First-principles data

When zirconium platinum selenide (Zr$_{6}$PtSe$_{2}$) (P-62m) is calculated with DFT-LDA, the calculated VBM–CBM gap is 0.00 eV.
When potassium sodium lithium phosphide (K$_{8}$NaLi$_{3}$P$_{4}$) (Imm2) is calculated with r2SCAN meta-GGA, the orientationally averaged effective hole mass (harmonic average) is 1.058 m_e.
When CS$_{14}$ (R-3m) ((0001) plane strained biaxially by +1.5%) is calculated with r²SCAN+D3(BJ), the electron effective mass m* is 0.58 m_e.
When strontium nickel boride (SrNi$_{3}$B) (Imma) is calculated with DFT-LDA (remark: doubtful: it includes the strain energy of another functional's geometry), the formation enthalpy is -0.24 eV atom⁻¹.
We ran DFT-LDA on NiAs-type ZrTe and found that its calculated VBM–CBM gap is 0.00 eV.
When CaZn3O4 (Cm) is calculated with GGA-PBEsol (remark: doubtful), the static k value is 9.7.
We ran GGA-PBEsol on intermetallic Hf$_{4}$ZrRh (P4/mmm) (-1% axial strain in the [001] direction) and found that its volume per atom is 19.9 A^3/atom.
When intermetallic NiCo$_{3}$ (P4/mmm) is calculated with vdW-DF2, the formation enthalpy is 0.09 eV atom⁻¹.
When Zn$_{5}$CdS$_{4}$Te$_{2}$ (R3) is calculated with r²SCAN-L, the formation enthalpy is -0.76 eV atom⁻¹.
We ran HISS on Cd$_{2}$SeO (P-4m2) and found that its C$_{33}$ is 71.25 GPa, its C$_{44}$ is 20.49 GPa, its Voigt-Reuss-Hill Poisson ratio ν$_{VRH}$ is 0.385, its aggregate compressional wave velocity V$_{P}$ is 4.007 km s⁻¹, its S-wave velocity of the polycrystalline material is 1.731 km s⁻¹ and its elastic Debye temperature θ$_{D}$ is 210.9 K.
We ran r2SCAN meta-GGA on lanthanum thallium sulfide (LaTlS$_{2}$) (R-3m) (lattice parameters set to LaTlSe$_{2}$ values) and found that its compression modulus is 27 GPa.
When yttrium tin telluride (Y$_{2}$SnTe$_{4}$) (P1) (chemically ordered, P1) is calculated with PET-OMAD-S (machine-learned potential), the compression modulus is 31 GPa.
We ran SCAN on indium gold antimonide (InAu$_{2}$Sb) (P4/mmm) (+1% axial strain in the [100] direction) and found that its N(E) within ~0.2 eV of E$_{F}$ is 0.364 states/eV per atom and its average band velocity magnitude at E$_{F}$ is 11.36 10⁵ m/s.
When Cu$_{2}$ZnSiTe$_{3}$S (Pc) is calculated with MACE-MPA-0 (machine-learned potential), the compression modulus is 52 GPa.
When intermetallic Eu$_{2}$In$_{6}$Cd (P-3m1) is calculated with HSE06 hybrid DFT, the N(E) within ~0.2 eV of E$_{F}$ is 0.378 states/eV per atom, the spin polarization around the Fermi energy is -6.60 % and the highest spin moment of any atom is 7.061 Bohr magnetons.
We ran GGA-PBEsol on NbPd6Cu (Amm2) (+1% biaxial strain in the (010) plane) and found that its N(E) within ~0.4 eV of E$_{F}$ is 0.761 states/eV per atom, its strain energy per atom is 3.062 meV per atom and its mean biaxial stress (tension positive) is 3.394 GPa.
We ran GGA-PBEsol on NaPuCO5 (P63/mmc, #194) (+3.6% biaxial strain in the (11-20) plane) and found that its orientationally averaged effective hole mass (harmonic average) is 9.249 m_e, its highest spin moment of any atom is 2.365 Bohr magnetons, its strain energy per atom is 7.851 meV per atom and its mean biaxial stress (tension positive) is 2.566 GPa.
We ran HSE06+D3 on C8H9IN2O3 (P-1) and found that its calculated E$_{g}$ (direct) is 4.320 eV.
When Mg7Tl (P-6m2) is calculated with LAK, the N(E) within ~0.2 eV of E$_{F}$ is 0.364 states/eV per atom.
When MoMnF5 (C2/c) is calculated with HSE06 hybrid DFT, the highest spin moment of any atom is 4.644 Bohr magnetons.
We ran PET-OMat-S (machine-learned potential) on rock-salt YTe (Fm-3m) (remark: without LO-TO splitting) and found that its ω$_{max}$(Γ) is 166 cm-1.
We ran PET-MAD-S 1.6 (machine-learned potential) on TiIrRhCd (F-43m) and found that its volume per atom is 15.4 A^3/atom.
We ran r2SCAN meta-GGA on Pt3Cu2 (R-3m) (at 5 GPa) and found that its volume per atom is 13.7 A^3/atom.
We ran r2SCAN meta-GGA on La2FeO4 (I4/mmm) and found that its a is 3.849 angstrom, its c-axis lattice parameter is 12.89 angstrom, its calculated density is 6.916 g cm⁻³ and its mean nearest-neighbour (NN) spacing is 2.147 angstrom.
When CaSrNI (P-6m2) is calculated with GGA-PBEsol (remark: without LO-TO splitting), the ω$_{max}$(Γ) is 437 cm-1.
When scandium silver copper fluoride (ScAgCu$_{2}$F$_{8}$) (I-4) ((001) plane strained biaxially by +2.4%) is calculated with r2SCAN meta-GGA, the highest spin moment of any atom is 0.768 Bohr magnetons, the strain energy per atom is 7.010 meV per atom and the mean biaxial stress (tension positive) is 3.843 GPa.
We ran rev-vdW-DF2+SOC on intermetallic TaW$_{2}$ (Fd-3m) and found that its N(E) within ~0.2 eV of E$_{F}$ is 0.946 states/eV per atom.
We ran GGA-PBEsol on PbGe$_{3}$SSe$_{3}$ (Cm) and found that its calculated E$_{g}$ (direct) is 0.201 eV.
We ran LDA (VWN) on zirconium telluride (Zr$_{2}$Te) (P6$_{3}$/mmc) (lattice parameters set to Ti$_{2}$Te values) and found that its N(E) within ~0.2 eV of E$_{F}$ is 0.441 states/eV per atom.
When intermetallic La$_{4}$Co$_{2}$Cu (R-3m) is calculated with MACE-MPA-0 (machine-learned potential), the lowest optical phonon frequency at Γ (imaginary shown as negative) is 28.88 cm-1.
We ran r2SCAN meta-GGA on intermetallic Ta$_{3}$Co$_{2}$ (I4/mmm) and found that its N(E) within ~0.2 eV of E$_{F}$ is 1.124 states/eV per atom.
When intermetallic YCoZn$_{4}$ (F-43m) (under 10 GPa pressure) is calculated with rSCAN, the volume per atom is 14.1 A^3/atom.